Computed values

We ran transition-state theory on HSE06-D3(BJ)//r2SCAN+rVV10 on the reaction Ge2H6(g) → GeH3* + GeH3* (dissociative adsorption) at the two atoms of one dimer (bare Si and bare Si) on otherwise Br-saturated Si(001)(2×1) (2.36 nm² slab cell) (remark: r2SCAN+rVV10 missed its lab check on barriers; a lower path may exist) and found that its log10 of the gas-surface reaction rate in s⁻¹ per free site at a reactant gas pressure of 1 Torr and 400 °C is 3.5, its log10 of the gas-surface reaction rate in s⁻¹ per free site at a reactant gas pressure of 1 Torr and 600 °C is 3.0, its log10 of the gas-surface reaction rate in s⁻¹ per free site at a reactant gas pressure of 1 Torr and 800 °C is 2.7, its log10 of the gas-surface reaction rate in s⁻¹ per free site at a reactant gas pressure of 1 Torr and 1000 °C is 2.6, its log10 k (s⁻¹) for barrier crossing from the adsorbed state, 400 °C is 8.0 and its log10 k (s⁻¹) for barrier crossing from the adsorbed state, 600 °C is 9.0.